We ran r2SCAN on Co3Cr (Pm-3m) (remark: doubtful: the cells may be in different spin or electronic states, so their differences needn't come from the stated change) and found that its magnetic moment is 1.2 μB/atom.
When Cd substituting for Ga in L12 Ga3Sc (Pm-3m) (on 1 of 24 sublattice sites) is calculated with r2SCAN, the density of states within about 0.4 eV of the Fermi level is 0.318 states/eV per atom.
We ran r2SCAN on Nb substituting for Zr in ZrHf3C2S2 (P3m1) (on 1 of 4 sublattice sites) and found that its density of states within about 0.4 eV of the Fermi level is 0.245 states/eV per atom.
When NiPd7B4 (Cm) is calculated with HSE06, the calculated band gap is 0.0 eV.
When the (110) facet of Ir2WTi3 (P4/mmm) (8.8 Å thin film) is calculated with HSE06, the work function is 4.5 eV.
When VFe5C2 (P21) is calculated with r2SCAN+rVV10 (remark: doubtful), the formation energy is 0.0 eV/atom.
We ran GAM on Mo2V (Cmcm) and found that its density of states within about 0.2 eV of the Fermi level is 0.531 states/eV per atom.
When the (001) facet of BiInAg (Immm) (11.7 Å thin film) is calculated with r2SCAN+SOC (remark: doubtful), the density of states within about 0.2 eV of the Fermi level is 0.422 states/eV per atom.
When Sn6Co4Y (I-42m) is calculated with PET-OMat-S (machine-learned potential), the formation energy is -0.2 eV/atom.
We ran GW (G0W0@HSE06) on NbTaY2O8 (C2) and found that its calculated band gap is 6.0 eV.
We ran SevenNet-l3i5 (machine-learned potential) on the (001) facet of Fe4B3 (C2/c) (11.1 Å thin film) and found that its surface energy is 3.0 J/m2.
When SnCsFBr2 (P2_1/m) is calculated with r2SCAN+D3(BJ)+SOC, the electron effective mass is 0.57 m_e.
When a neutral K interstitial in KFeMo2O8 (P-3m1) (36-atom cell) is calculated with r2SCAN+rVV10, the net spin moment of the cell is 14 μB and the largest spin moment on one atom is 3.909 μB.
We ran HSE06 on a neutral Ni-on-Cu antisite (site 2 of 2) in Al2Cu2NiIrTi2 (P-4m2) (32-atom simulation cell) and found that its density of states within about 0.4 eV of the Fermi level is 0.431 states/eV per atom.
When a neutral Si vacancy (site 5 of 5) in GeSi11 (P31m) (36-atom cell) is calculated with r2SCAN, the mean outward shift of the defect site's first shell of neighbours is -0.087 Å and the largest shift of a host atom is 0.314 Å.
We ran LDA on Mo substituting for Zn in zinc telluride (on 1 of 16 sublattice sites) (remark: doubtful: it includes the strain energy of another functional's geometry) and found that its substitution energy is 3.8 eV.